Calculated properties

According to r²SCAN, Na2Li2B2O5 [Cmcm, No. 63] has a constant-volume specific heat capacity at 298 K of 1.11 J/g·K.

At the r²SCAN level, BaZnP2O7 [P-1, No. 2] shows a constant-volume specific heat capacity at 298 K of 0.490 J/g·K.

At the r2SCAN+U level, BiFe2ScO6 [R3, No. 146] shows a constant-volume specific heat capacity at 298 K of 0.433 J/g·K.

According to r2SCAN+rVV10, GeS2 [P42/nmc] has a constant-volume specific heat capacity at 298 K of 0.479 J/g·K.

At the r²SCAN level, x-Ca2SiO4 shows a constant-volume specific heat capacity at 298 K of 0.728 J/g·K.

At the r²SCAN level, Pb5ZrTi4O15 [Cmm2, No. 35] shows a constant-volume specific heat capacity at 298 K of 0.325 J/g·K.

According to r2SCAN+U, GdV(PO4)2 [C2] has a constant-volume specific heat capacity at 298 K of 0.492 J/g·K.

At the r2SCAN+U level, ZnCoP2O7 [P21/c] shows a constant-volume specific heat capacity at 298 K of 0.606 J/g·K.

According to r²SCAN, TaMnIrAl [F-43m] has a constant-volume specific heat capacity at 298 K of 0.198 J/g·K.

At the r2SCAN+rVV10 level, ZrSe2 [R-3m, No. 166] shows a constant-volume specific heat capacity at 298 K of 0.286 J/g·K.

According to r2SCAN+rVV10, CsTlY2S4 [P-6m2, No. 187] has a constant-volume specific heat capacity at 298 K of 0.292 J/g·K.

At the r2SCAN+U level, LuV2O6 [P-1] shows a constant-volume specific heat capacity at 298 K of 0.443 J/g·K.

According to r²SCAN, Li2MnSnS4 [Pc] has a constant-volume specific heat capacity at 298 K of 0.558 J/g·K.

According to r²SCAN, Cu2MgSiTeSe3 [Cm, No. 8] has a constant-volume specific heat capacity at 298 K of 0.341 J/g·K.

At the r2SCAN+U level, CdV2(P2O7)2 [P-1, No. 2] shows a constant-volume specific heat capacity at 298 K of 0.597 J/g·K.

At the r²SCAN level, Pd2P2O7 [C2/c, No. 15] shows a constant-volume specific heat capacity at 298 K of 0.462 J/g·K.

At the r²SCAN level, SrMnOSe [P21/m, No. 11] shows a constant-volume specific heat capacity at 298 K of 0.378 J/g·K.

At the r²SCAN level, AuOCl [R-3, No. 148] shows a constant-volume specific heat capacity at 298 K of 0.249 J/g·K.

According to r²SCAN, Ba2ZnO3 [C2/c, No. 15] has a constant-volume specific heat capacity at 298 K of 0.341 J/g·K.

At the r²SCAN level, KP4N7 [Pnma, No. 62] shows a constant-volume specific heat capacity at 298 K of 0.650 J/g·K.

According to r2SCAN+U, MgNi4O8 [R-3m, No. 166] has a constant-volume specific heat capacity at 298 K of 0.572 J/g·K.

According to r²SCAN, Gd3MnAlS7 [P63, No. 173] has a constant-volume specific heat capacity at 298 K of 0.349 J/g·K.

According to r2SCAN+U, Na2CrF4 [P21/c, No. 14] has a constant-volume specific heat capacity at 298 K of 0.884 J/g·K.

At the r²SCAN level, Ca7CuPt2O12 [C2, No. 5] shows a constant-volume specific heat capacity at 298 K of 0.478 J/g·K.

According to r2SCAN+rVV10, Y2Cl3 [C2/m, No. 12] has a constant-volume specific heat capacity at 298 K of 0.413 J/g·K.

At the r²SCAN level, SrCuScS3 [Cmcm, No. 63] shows a constant-volume specific heat capacity at 298 K of 0.472 J/g·K.

At the r2SCAN+rVV10 level, Pd(SO4)2 [C2/m, No. 12] shows a constant-volume specific heat capacity at 298 K of 0.578 J/g·K.

According to r2SCAN+rVV10, HgCd3Te4 [P-43m, No. 215] has a constant-volume specific heat capacity at 298 K of 0.186 J/g·K.

At the r2SCAN+rVV10 level, LiClO4·3H2O [P63mc] shows a constant-volume specific heat capacity at 298 K of 1.31 J/g·K.

At the r²SCAN level, Zn2MnSe3 [Cc] shows a constant-volume specific heat capacity at 298 K of 0.336 J/g·K.

According to r²SCAN, Ba2AlH7 [C2/c, No. 15] has a constant-volume specific heat capacity at 298 K of 0.386 J/g·K.

According to r2SCAN+rVV10, ethanol (C2H6O) [Pc, No. 7] has a constant-volume specific heat capacity at 298 K of 1.61 J/g·K.